First-principles data

## Ni in place of one Si atom in the top plane of the Ni/Si-terminated NiSi(111) surface, lattice constants ordered b < a < c, nickel displaced from the site upon relaxation
r²SCAN+rVV10 on rescaled rev-vdW-DF2 geometries results
remark: the same calculation in rev-vdW-DF2 missed its lab check on pure metals; a host atom moved far off its site
substitutional defect formation energy E_f (μ_Ni from ferromagnetic bulk Ni, μ_Si from bulk Si): 0.91 eV
seg. energy (ref. like site at depth 4.9 Å, negative favors this site): -0.68 eV

## Sn in place of one Rh atom 0.2 Å below the Al/Rh-terminated RhAl(110) surface, Sn relaxes off the site
rev-vdW-DF2 results
remark: this method missed its lab check on pure metals
substitutional energy of Sn at the Rh site (reference states: crystalline α-Sn and Rh): 1.16 eV
seg. energy (ref. like site at depth 4.3 Å, negative favors this site): -3.28 eV

## Rh(100) with one Rh atom 3.7 Å below the surface replaced by N, N shifts off the site during geometry optimization
BEEF-vdW on rescaled rev-vdW-DF2 geometries results
remark: the same calculation in rev-vdW-DF2 missed its lab check on pure metals
ΔE_sub (N from NH3(g) − 3/2 H2(g), Rh to Rh(s)): 3.66 eV

## Cu(100) with one Cu atom 3.6 Å below the surface replaced by I
BEEF-vdW on rescaled rev-vdW-DF2 geometries results
remark: the same calculation in rev-vdW-DF2 missed its lab check on pure metals
substitution energy of I for Cu (I referenced to gas-phase HI minus ½ H2, Cu to solid Cu): 2.36 eV
seg. energy (ref. like site at depth 5.4 Å, negative favors this site): 0.08 eV

## P in place of one Al atom in the top plane of the Al/Co-terminated CoAl(110) surface
BEEF-vdW on rescaled rev-vdW-DF2 geometries results
remark: the same calculation in rev-vdW-DF2 missed its lab check on pure metals
ΔE_sub (P from PH3(g) − 3/2 H2(g), Al to Al(s)): -0.62 eV
seg. energy (ref. like site at depth 4.1 Å, negative favors this site): -1.06 eV

## Ag in place of one Mo atom in the top plane of the Mo(110) surface
rev-vdW-DF2 results
remark: this method missed its lab check on pure metals
E_f(Ag_Mo) with respect to solid Ag and Mo: 0.18 eV
seg. energy (ref. like site at depth 4.4 Å, negative favors this site): -1.67 eV

## one iodine atom incorporated on the aluminum sublattice of NiAl at 4.2 Å below the Al/Ni-terminated (110) face
RPBE on rescaled rev-vdW-DF2 geometries results
remark: the same calculation in rev-vdW-DF2 missed its lab check on pure metals
substitution energy of I for Al (I referenced to gas-phase HI minus ½ H2, Al to solid Al): 4.98 eV

## P in place of one Si atom 0.5 Å below the Si/Ti-terminated C54-TiSi2(131) surface, axes a < b < c
r²SCAN+rVV10 on rescaled rev-vdW-DF2 geometries results
remark: the same calculation in rev-vdW-DF2 missed its lab check on pure metals
ΔE_sub (P from PH3(g) − 3/2 H2(g), Si to Si(s)): -0.78 eV
seg. energy (ref. like site at depth 4.6 Å, negative favors this site): -0.13 eV

## one Hf atom filling a single Si vacancy in the top atomic layer of the Si-terminated (111) facet of NiSi2
rev-vdW-DF2 results
remark: this method missed its lab check on pure metals
E_f(Hf_Si) with respect to solid Hf and Si: 0.50 eV
seg. energy (ref. like site at depth 4.6 Å, negative favors this site): 0.47 eV

## F in place of one Si atom 0.7 Å below the Si/Ti-terminated TiSi(210) surface, axes b < c < a, F relaxes off the site
r²SCAN+rVV10 on rescaled rev-vdW-DF2 geometries results
remark: the same calculation in rev-vdW-DF2 missed its lab check on pure metals
substitution energy of F for Si (F referenced to gas-phase HF minus ½ H2, Si to solid Si): 0.45 eV
seg. energy (ref. like site at depth 5.0 Å, negative favors this site): -0.93 eV

## Mo/Si-terminated tetragonal MoSi2(110) with one Mo atom at 2.3 Å depth replaced by P, P shifts off the site during geometry optimization
BEEF-vdW on rescaled rev-vdW-DF2 geometries results
remark: the same calculation in rev-vdW-DF2 missed its lab check on pure metals; metastable, as a structure with a displaced host atom lies lower
ΔE_sub (P from PH3(g) − 3/2 H2(g), Mo to Mo(s)): 3.57 eV
seg. energy (ref. like site at depth 4.6 Å, negative favors this site): -1.00 eV

## single S-for-Al substitution in the surface plane of Al3Sc(111) with mixed Al/Sc termination
r²SCAN+rVV10 on rescaled rev-vdW-DF2 geometries results
remark: the same calculation in rev-vdW-DF2 missed its lab check on pure metals; metastable, as the impurity lies lower away from the site
energy to replace one aluminum atom with sulfur, using gaseous H2S minus H2 as the source and solid aluminum as the sink: -1.10 eV
seg. energy (ref. like site at depth 4.9 Å, negative favors this site): -1.41 eV

## Cu_Rh substitutional defect 0.5 Å beneath the Si-terminated MnP-type RhSi(011) surface, b < a < c setting
rev-vdW-DF2 results
remark: this method missed its lab check on pure metals
E_f(Cu_Rh) with respect to solid Cu and Rh: 1.18 eV
seg. energy (ref. like site at depth 3.3 Å, negative favors this site): -0.27 eV

## silicon substituted for one zirconium atom 4.3 Å beneath the silicon-terminated (021) surface of ZrSi2, axes c < a < b
rev-vdW-DF2 results
remark: this method missed its lab check on pure metals
E_f(Si_Zr) with respect to solid Si and Zr: 4.62 eV

## (112) slab of tetragonal WSi2 with one Ta atom substituted at the W site 5.1 Å below its Si-terminated surface
r²SCAN+rVV10 on rescaled rev-vdW-DF2 geometries results
remark: the same calculation in rev-vdW-DF2 missed its lab check on pure metals
E_f(Ta_W) with respect to solid Ta and W: -0.04 eV

## Cu-substituted θ-CuAl2(001) (Al-terminated, one Al → Cu, site depth 4.7 Å)
rev-vdW-DF2 results
remark: this method missed its lab check on pure metals
E_f(Cu_Al) with respect to solid Cu and Al: 0.30 eV